Simulation summary

According to DFT-r2SCAN, (111) cleavage with Ca replacing Al atoms at the fracture plane in Al (aluminium) in Fm-3m, cubic (Ca areal density 3.63 nm⁻², i.e. 1 per 4 in-plane primitive cells, uncharged cell, interlayer spacing 2.30 Å at the cut) has an unrelaxed separation energy at an opening displacement of 0.25 Å of 0.131 J/m2, an unrelaxed separation energy at an opening displacement of 0.45 Å of 0.345 J/m2, an unrelaxed separation energy at an opening displacement of 0.49 Å of 0.391 J/m2, an unrelaxed separation energy at an opening displacement of 0.65 Å of 0.573 J/m2, an unrelaxed separation energy at an opening displacement of 0.9 Å of 0.827 J/m2 and an unrelaxed separation energy at an opening displacement of 1.4 Å of 1.197 J/m2. At the DFT-r2SCAN level, cleavage through a sheet of La on Cu sites in the (111) plane of Cu in Fm-3m (4.52 La per nm² or 1 per 4 primitive cells of the plane, neutral cell, cut between atomic planes 2.06 Å apart) (remark: the guests by themselves already part the crystal) shows an unrelaxed separation energy at an opening displacement of 0.25 Å of 0.061 J/m2, an unrelaxed separation energy at an opening displacement of 0.45 Å of 0.172 J/m2, an unrelaxed separation energy at an opening displacement of 0.65 Å of 0.311 J/m2, an unrelaxed separation energy at an opening displacement of 0.79 Å of 0.413 J/m2, an unrelaxed separation energy at an opening displacement of 0.9 Å of 0.494 J/m2 and an unrelaxed separation energy at an opening displacement of 1.4 Å of 0.832 J/m2.